With PBEsol, we obtain for Si7Ge [P-43m] a bulk modulus B of 90 GPa.

Calculations on the (001) B20 CoSi surface (6.6 Å thick) with PET-OMat-S (machine-learned potential) yield an E_surf of 1.90 J m⁻².

With PET-MAD-S 1.6 (machine-learned potential), we obtain for the Pt-Ag-Au compound PtAg2Au3 [P4mm] a volume per atom of 17.2 A^3/atom.

Calculations on the (11-20) face of magnesium cadmium telluride MgCd2Te3 [P3m1] (7.0 Å thick) with HSE06@PBE yield a calculated energy band gap of 2.40 eV.